When B_C (next to 2 Hf and 4 Ta) in C4 Hf1 Ta3 (Pm-3m) (substituted fraction x = 1/16) is calculated with GGA-PBEsol (remark: doubtful: it includes the strain energy of another functional's geometry), the substitution energy is 0.3 eV.
We ran PBE0@PBE on the (10-11) surface plane of magnesium metasilicate ilmenite (8.0-Å-thick slab) and found that its electron affinity (EA) is 1.7 eV.
We ran GGA-PBE on the (110) surface plane of Hf2 I1 Mg1 N3 (P4/mmm) (9.0-Å-thick slab) and found that its ionization energy is 4.7 eV.
When the (100) surface of Co2GeSi (P21) (17.9 Å film) is calculated with GGA-PBE (remark: doubtful: it includes the strain energy of another functional's geometry), the E_surf is 1.4 J m⁻².
We ran GGA-PBEsol on the (11-20) surface plane of CuPt-ordered In0.5Ga0.5Sb (8.9-Å-thick slab) and found that its electron affinity (EA) is 4.0 eV.
We ran r²SCAN on a neutral N interstitial in AlB2-type ZrB2 (P6/mmm) (24-atom cell, B-rich) and found that its formation energy E_f is 3.6 eV.
When neutral Va_Ge (site 5 of 6) in ordered Sn0.25Ge0.75 (P3m1) (periodic cell with 32 atoms) is calculated with r²SCAN (remark: doubtful: a label or description may not fit the structure that was computed), the average outward displacement of the defect's nearest neighbors is -0.590 Å and the maximum change in position of a host atom is 2.084 Å.
When a (110) surface slab of ordered Mg0.5Zn0.5O (~8 Å thick ({100} of the parent cubic lattice), outermost Zn replaced by Sn) is calculated with GLLB-SC, the theoretical bandgap energy is 4.2 eV.